DFT results

Calculations on cubic RuSi (Pm-3m) (in hydrostatic tension) with r2SCAN (remark: past the first instability in r2SCAN) yield a minimum phonon frequency over q-points commensurate with a small supercell at an average linear strain of 6% (excluding acoustic modes at Γ, imaginary given as negative) of -0.71 THz, a minimum phonon frequency over q-points commensurate with a small supercell at an average linear strain of 8% (excluding acoustic modes at Γ, imaginary given as negative) of -3.62 THz and a minimum phonon frequency over q-points commensurate with a small supercell at an average linear strain of 12% (excluding acoustic modes at Γ, imaginary given as negative) of -5.41 THz.
With r2SCAN, we obtain for cubic ZrN (Fm-3m) (in biaxial tension in (100), equal strains in the plane, free along its normal) a frequency of the softest non-translational phonon mode in a small supercell under 8% biaxial strain (negative values denote imaginary modes) of -0.23 THz.
Calculations on Os (P63/mmc) (in tension along [10-10], other stresses relaxed) with r2SCAN (remark: past the first instability in r2SCAN) yield a lowest phonon frequency at 15% tensile strain (small-supercell wavevectors, translational modes excluded, negative if imaginary) of -1.45 THz.
Calculations on Ru (Fm-3m) (in biaxial tension in (111), equal strains in the plane, free along its normal) with r2SCAN (remark: run without spin, though a magnetic state lies lower at the highest stress; past the first instability in r2SCAN) yield a frequency of the softest non-translational phonon mode in a small supercell under 4% biaxial strain (negative values denote imaginary modes) of -2.35 THz, a frequency of the softest non-translational phonon mode in a small supercell under 8% biaxial strain (negative values denote imaginary modes) of -5.23 THz and a frequency of the softest non-translational phonon mode in a small supercell under 12% biaxial strain (negative values denote imaginary modes) of -6.61 THz.